Relaxed structures from a DFT study of interstitial Si near the interface of SiO2 on Si3N4

They can include metastable forms and reference structures, such as a clean host or a free molecule. Learned potentials proposed many of the starting structures, and made any amorphous part.

A periodic cell (H22N162O150Si195, charge -2), relaxed in HSE06:
529
Lattice="11.3 11.3 0 -11.3 11.3 0 0.0291 0.0511 25.4063" pbc="T T T"
O -4.994 10.149 0.133
O 6.308 10.14 0.141
Si -4.432 8.627 0.238
Si 6.876 8.622 0.25
N 1.798 6.481 0.347
Si -8.081 9.728 0.304
Si 3.223 9.726 0.311
O -0.805 10.594 0.348
O 10.51 10.585 0.321
O -2.291 5.912 0.353
N -0.579 7.878 0.432
O -2.293 17.211 0.37
N 1.799 17.771 0.354
N -0.576 19.166 0.443
Si -1.652 2.255 0.685
Si -1.663 13.552 0.714
O 5.011 5.919 0.792
N -7.103 8.369 0.807
N 4.201 8.366 0.818
O 5.001 17.221 0.784
O -0.204 2.952 0.936
N 1.683 9.271 0.883
N 1.683 20.564 0.88
O -0.213 14.249 0.952
Si 1.167 2.029 1.055
N -7.515 11.145 1.082
N 3.786 11.142 1.089
Si 1.158 13.327 1.068
Si -5.157 16.096 1.087
Si 6.133 16.099 1.074
N -2.986 3.1 1.278
Si 3.491 3.84 1.325
Si -5.784 10.913 1.281
Si 5.516 10.908 1.284
N -2.996 14.397 1.307
Si 3.487 15.136 1.326
Si -1.287 6.623 1.404
Si -1.285 17.914 1.422
N -5.023 12.338 1.624
N 6.279 12.337 1.607
O -8.731 13.848 1.673
O 2.565 13.846 1.675
N -6.201 14.814 1.722
N 5.098 14.814 1.713
N -4.674 7.962 1.818
N 6.638 7.962 1.835
N 9.275 12.175 1.814
Si -0.67 11.133 1.906
Si 10.633 11.133 1.879
N -2.027 12.178 1.857
N -0.089 5.519 1.998
Si 1.533 6.144 1.97
N -0.089 16.804 2.006
Si 1.529 17.433 1.975
Si -3.52 12.9 2.093
Si 7.786 12.902 2.061
N 0.692 0.885 2.203
N 0.685 12.188 2.224
N 2.72 4.968 2.329
N 2.725 16.267 2.338
N -4.181 5.283 2.414
Si -6.265 8.418 2.371
Si 5.043 8.415 2.382
N -4.179 16.58 2.436
Si 1.318 9.196 2.584
Si 1.312 20.492 2.578
Si -5.776 13.457 2.726
Si 5.529 13.456 2.711
Si -3.252 3.898 2.789
N -6.088 10.057 2.792
N 5.215 10.056 2.799
Si -3.257 15.193 2.822
N -0.308 21.076 2.848
Si -3.905 6.923 2.942
N -2.15 7.115 2.879
N -0.303 9.774 2.868
Si -7.536 11.021 2.88
Si 3.765 11.021 2.887
N -2.142 18.396 2.909
H -1.015 9.058 2.957
Si -3.897 18.22 2.963
H -1.021 20.365 2.961
N 1.489 7.547 3.08
N 1.477 18.841 3.084
N -4.224 13.848 3.422
N 7.086 13.851 3.39
Si -0.312 4.628 3.453
H 3.63 6.894 3.477
N -8.905 10.182 3.505
N 2.394 10.188 3.515
Si -0.309 15.906 3.458
H 3.603 18.21 3.463
N -6.985 12.562 3.627
N 4.321 12.568 3.619
N 0.881 3.426 3.729
N -1.801 3.858 3.724
N -6.904 7.492 3.679
N 4.423 7.479 3.689
N 0.893 14.719 3.734
N -1.796 15.134 3.743
Si 0.718 1.693 3.82
Si 2.387 4.237 3.84
Si 0.725 12.99 3.843
Si 2.394 15.535 3.848
H -1.557 1.882 4.114
H -1.559 13.136 4.124
N -0.824 1.266 4.426
Si -1.645 6.73 4.516
N -0.803 12.581 4.488
Si -1.637 17.99 4.546
N -0.139 6.009 4.631
N -4.492 7.378 4.554
N 6.839 7.353 4.586
N -0.127 17.278 4.64
N 2.42 5.659 4.723
Si 1.354 6.916 4.732
N 2.419 16.954 4.737
Si 1.349 18.205 4.732
N -9.33 12.439 4.888
N 1.983 12.436 4.897
N 3.447 3.521 4.969
N 3.453 14.821 4.98
N -2.865 5.568 5.087
Si -9.393 10.714 5.094
Si 1.906 10.711 5.116
Si -7.768 13.16 5.102
Si 3.543 13.158 5.098
N -2.842 16.824 5.134
Si -6.068 7.207 5.152
Si 5.251 7.197 5.17
H -3.886 13.766 5.227
H 7.45 13.754 5.154
Si -2.267 4.037 5.441
Si -2.24 15.293 5.473
N 0.356 10.42 5.715
N 0.346 21.696 5.657
N -2.063 7.812 5.79
Si -0.972 11.62 5.838
Si 10.302 11.585 5.758
N -2.02 19.044 5.85
Si -3.523 6.863 5.894
N 8.093 14.003 5.913
Si -3.506 18.12 5.934
Si 3.318 4.978 5.953
N 4.872 5.659 6.028
N -3.231 14.006 5.977
Si 3.318 16.274 5.965
N 4.864 16.975 6.016
N 1.869 7.68 6.214
N -8.225 10.135 6.235
N 3.069 10.124 6.246
N 8.952 10.644 6.236
H 5.552 10.702 6.208
N 1.868 18.971 6.218
N -2.378 10.731 6.276
H -0.484 5.059 6.384
H -5.751 10.672 6.433
H -0.368 16.208 6.357
N -6.239 8.281 6.538
N 5.072 8.274 6.543
N -1.14 4.335 6.645
N -1.056 15.525 6.644
N -7.125 12.833 6.678
N 4.192 12.824 6.663
Si -7.945 8.514 6.794
Si 3.363 8.504 6.815
Si -2.032 9.113 6.845
Si 4.33 11.104 6.905
Si -1.987 20.358 6.883
Si -7.025 11.132 6.977
N -0.552 0.837 7.289
N 2.304 5.138 7.353
N -4.296 6.575 7.372
Si 0.387 10.604 7.444
N -0.514 12.125 7.379
N 2.314 16.422 7.392
Si 5.808 16.579 7.419
N -4.299 17.834 7.397
Si 0.367 21.927 7.369
Si 7.484 13.765 7.496
Si -5.523 16.57 7.463
Si -3.83 13.794 7.569
N 6.088 14.855 7.567
Si 1.843 6.753 7.74
N 7.709 9.137 7.699
N -3.623 9.186 7.697
Si 8.001 10.87 7.701
N -5.242 14.841 7.656
Si 6.333 8.12 7.847
Si -4.974 8.154 7.837
Si -3.32 10.914 7.758
N 6.822 12.132 7.803
Si 1.857 18.056 7.75
N -0.597 9.246 7.879
N -4.514 12.18 7.924
N -0.518 20.562 7.931
Si 4.726 13.835 8.042
N -9.662 11.502 8.131
Si -6.632 13.849 8.095
N 0.581 3.157 8.238
Si -1.057 3.787 8.223
N 3.18 7.652 8.327
N 1.657 11.45 8.288
N 0.648 14.4 8.326
Si -0.988 15.04 8.251
N 3.184 18.977 8.316
Si 0.541 1.494 8.388
N -2.364 2.683 8.45
Si 0.554 12.734 8.531
N -2.36 14.009 8.512
Si 1.949 4.065 8.631
N 4.297 10.767 8.601
N -7.093 10.853 8.699
Si 2.02 15.313 8.678
N 0.506 6.825 8.831
N 4.896 5.529 8.888
N -8.053 14.371 8.874
N 3.351 14.35 8.936
N 4.943 16.855 8.857
N 0.61 18.236 8.937
N 8.899 11.14 9.138
Si 0.108 8.457 9.198
N -2.447 11.17 9.208
Si 5.708 11.636 9.16
Si -5.649 11.685 9.241
Si 0.258 19.889 9.289
Si -6.975 7.035 9.438
N 5.65 8.11 9.436
Si -8.712 10.979 9.438
Si 4.3 7.011 9.507
N -5.674 8.176 9.454
Si 2.659 10.674 9.477
Si 9.417 12.734 9.532
N -1.14 4.825 9.579
Si -1.918 12.768 9.624
N 5.306 13.194 9.599
N -1.023 16.124 9.577
H -6.032 16.26 9.638
H 5.345 16.321 9.619
N -6.218 13.169 9.714
N 1.539 9.347 9.756
N -0.205 1.263 9.94
N 1.697 20.847 9.862
N -0.26 12.562 10.046
H -1.899 16.172 10.073
H -1.863 4.575 10.238
N 1.696 4.839 10.152
Si 0.193 5.694 10.197
N 6.508 10.626 10.223
N 1.772 16.145 10.172
Si 0.288 17.021 10.2
N -4.861 10.661 10.306
Si -7.748 13.624 10.427
Si 3.91 13.728 10.489
Si 8.069 11.16 10.636
N -0.621 8.513 10.741
Si -3.282 11.19 10.693
N -8.899 12.302 10.669
Si 5.882 9.128 10.802
Si -5.459 9.161 10.852
N 8.453 12.865 10.916
N -0.394 19.967 10.87
N -2.92 12.889 10.997
N 3.881 17.872 11.033
H -2.483 18.305 10.993
N 3.836 6.562 11.096
H -2.709 6.894 11.194
Si 0.641 0.872 11.357
Si 2.913 5.092 11.355
Si 0.932 9.071 11.351
Si 2.988 16.395 11.354
Si 2.732 12.041 11.453
Si 1.159 20.517 11.458
Si 0.419 12.095 11.555
N 4.481 9.225 11.75
N -7.641 14.815 11.695
N 3.891 14.979 11.695
Si -1.329 18.819 11.744
N -0.278 6.12 11.842
Si -1.463 7.417 11.766
N -0.116 17.544 11.822
O 7.059 8.763 11.897
N -6.863 9.217 11.917
O -4.31 8.76 11.957
N 1.798 7.825 12.131
N 0.715 10.473 12.237
N 8.704 10.761 12.201
Si -7.547 7.683 12.333
N -10.379 10.683 12.257
N -2.671 10.781 12.256
Si 3.587 7.869 12.38
Si 9.072 12.473 12.438
N 2.022 19.336 12.414
Si -2.338 12.49 12.546
N -0.522 1.609 12.565
N -0.676 12.841 12.707
O 2.144 5.336 12.772
O 2.258 16.752 12.774
Si 1.044 6.523 12.902
Si 1.148 17.922 12.931
Si -3.919 9.964 13.024
Si 7.382 9.986 12.966
N 6.062 11.1 12.986
N 3.191 11.505 13.019
O -5.789 16.126 12.989
O 5.698 16.11 13.021
N -5.268 11.096 13.056
Si 4.436 10.304 13.246
N -1.705 8.152 13.309
Si -6.732 10.271 13.331
Si -6.834 14.899 13.261
Si 4.588 14.923 13.305
N -1.691 19.437 13.29
H -1.186 20.303 13.44
H -1.01 8.869 13.515
O -8.09 11.129 13.537
O 3.028 9.253 13.606
O 8.046 12.989 13.59
O -5.971 13.586 13.599
O 5.458 13.629 13.617
Si 1.749 10.488 13.676
O -3.365 12.993 13.708
N -6.656 7.107 13.78
N 4.563 7.201 13.775
Si -9.652 10.751 13.791
Si 5.876 6.098 13.937
Si 6.517 12.467 13.897
O -3.922 18.105 13.898
Si -5.281 6.045 13.983
O -3.847 6.823 13.981
Si -4.885 12.489 13.979
Si 0.066 1.889 14.122
O 1.114 3.099 14.221
Si 0.142 13.043 14.172
O 1.111 14.345 14.208
O 0.83 6.804 14.503
Si -2.864 8.012 14.547
O 1.045 11.772 14.5
O 0.821 18.175 14.512
Si -2.919 19.271 14.48
O 3.533 3.76 14.624
N 7.6 9.492 14.611
O -10.42 11.877 14.614
O 3.556 15.062 14.604
O 0.932 9.413 14.703
N -3.755 9.492 14.673
O 1.442 20.736 14.676
N -6.486 9.589 14.922
N 4.887 9.776 14.937
O -1.102 2.129 15.194
Si 4.379 8.166 15.211
Si -6.823 7.966 15.27
O -1.02 13.293 15.256
Si 2.189 3.313 15.422
O -5.146 5.248 15.4
Si 1.368 8.057 15.429
O 6.514 11.923 15.439
Si 2.192 14.582 15.393
O -5.242 16.608 15.357
O -4.987 11.876 15.493
Si 1.483 19.332 15.451
Si -5.042 10.235 15.642
Si 6.354 10.291 15.605
O 3.005 18.97 15.834
O 2.925 7.871 15.856
O -2.188 19.07 15.914
O -2.171 7.841 15.996
O -8.915 13.19 16.241
O 2.371 13.185 16.254
O -5.74 7.47 16.398
O 5.465 7.555 16.353
O 1.465 15.673 16.428
O 1.482 4.375 16.475
Si -5.117 17.446 16.724
Si -1.088 1.978 16.792
Si -5.009 6.058 16.779
Si -1.055 13.216 16.844
O -0.87 5.795 16.854
O 0.731 8.156 16.934
O -0.913 17.063 16.857
O 0.786 19.546 16.887
O 6.314 10.066 17.238
O -2.557 12.803 17.214
O 8.739 12.826 17.205
Si -2.081 18.126 17.213
O 0.068 0.969 17.278
Si -2.016 6.851 17.259
O -5.133 10.014 17.26
O -3.604 17.558 17.338
Si 0.158 4.675 17.397
O -3.515 6.216 17.379
Si -9.628 12.21 17.368
O 0.089 12.22 17.365
Si 1.697 12.157 17.366
Si 0.145 15.951 17.374
O -0.761 3.365 17.512
O 1.966 10.533 17.463
O -9.347 10.586 17.486
O -0.748 14.63 17.526
O -5.892 16.53 17.783
O 5.466 16.489 17.822
Si 1.202 9.214 18.072
Si 1.208 20.559 18.093
O -6.633 14.142 18.359
O 4.706 14.113 18.382
O -4.045 14.6 18.533
Si -5.47 10.812 18.63
Si 5.888 10.804 18.606
Si -3.352 13.134 18.564
Si 7.984 13.123 18.586
O 7.301 14.595 18.596
O -1.67 18.844 18.632
O -1.647 7.534 18.696
O -6.93 11.494 18.749
O 4.417 11.469 18.72
O 2.295 12.833 18.721
O -9.044 12.889 18.723
Si -5.516 15.273 18.702
O -0.19 9.709 18.764
O -4.495 12.059 18.773
O 6.832 12.07 18.829
Si 5.816 15.231 18.754
O -0.203 21.01 18.752
O 0.542 5.083 18.901
O 0.55 16.377 18.873
Si 3.854 12.938 19.109
Si -7.477 12.98 19.108
O 2.091 8.395 19.192
O 2.095 19.702 19.182
Si -1.333 20.154 19.535
Si -1.318 8.873 19.56
O 9.068 12.84 19.746
O -2.736 9.613 19.788
O 8.568 9.609 19.789
O -2.294 12.873 19.753
O -5.271 9.87 19.942
O 6.046 9.854 19.925
O 3.836 6.574 20.225
O -5.556 15.927 20.178
O 5.749 15.905 20.218
O 3.837 17.862 20.208
Si 0.723 4.974 20.492
Si 2.496 7.475 20.469
Si 0.722 16.256 20.466
Si 2.497 18.762 20.459
O 1.833 3.82 20.723
O -7.379 13.431 20.656
O 3.924 13.406 20.659
O 1.827 15.098 20.7
O 1.307 6.439 20.916
Si -3.933 9.86 20.861
Si 7.368 9.856 20.86
O 1.307 17.725 20.889
O -0.71 20.037 21.048
Si 4.842 5.618 21.078
O -0.712 8.769 21.077
Si 4.829 16.907 21.086
O -0.652 4.543 21.297
Si -2.349 12.312 21.265
Si 8.971 12.292 21.263
O -0.65 15.836 21.283
Si 3.132 3.256 21.497
O -3.639 11.332 21.525
O 7.67 11.328 21.521
Si 3.121 14.533 21.486
O -1.069 11.388 21.613
O 10.238 11.357 21.624
O 2.857 8.459 21.721
O 2.858 19.736 21.716
O 3.992 4.55 21.96
O -5.525 6.533 21.988
O 5.798 6.531 21.985
O -4.044 8.711 22.002
O 7.262 8.714 22.01
O 3.963 15.842 21.954
Si -0.469 9.985 22.145
O -2.35 13.712 22.085
O 8.964 13.698 22.075
Si -0.472 21.243 22.134
O 1.11 10.281 22.383
O 1.107 21.545 22.366
Si -1.256 3.551 22.466
Si -1.257 14.857 22.466
O -8.635 13.768 22.804
O 2.649 13.757 22.799
Si -4.497 7.404 22.868
Si 6.812 7.406 22.875
O -0.008 2.69 23.003
Si 2.177 9.213 22.965
O -0.017 13.988 23.005
Si 2.177 20.491 22.961
O -3.218 6.485 23.268
O -3.207 17.791 23.282
O -1.174 9.497 23.512
O -1.17 20.745 23.501
Si 1.417 2.947 23.677
O -1.965 4.337 23.694
Si 1.408 14.241 23.679
O -1.953 15.649 23.699
O 1.459 4.624 23.752
O 1.265 8.156 23.797
O 1.453 15.919 23.754
O 1.27 19.436 23.8
O 3.681 6.55 24.016
O 3.673 17.847 24.012
O -8.09 9.818 24.057
O 3.215 9.823 24.066
Si -2.968 5.369 24.43
N -5.189 7.788 24.388
N 6.119 7.784 24.398
Si -2.961 16.672 24.441
Si 2.544 5.51 24.586
Si 2.54 16.804 24.586
H -1.742 1.824 24.719
H -1.759 13.118 24.749
O 1.517 1.893 24.903
O 1.504 13.194 24.912
O -4.376 4.766 25.011
O -4.366 16.063 25.023
Si -6.593 7.167 25.133
Si 4.714 7.165 25.141
Si -1.341 9.281 25.098
Si -1.335 20.564 25.092
O 3.36 4.243 25.184
O 3.356 15.538 25.185
Si 1.076 7.999 25.388
O -2.858 8.888 25.356
O 8.447 8.888 25.365
Si 1.077 19.287 25.392
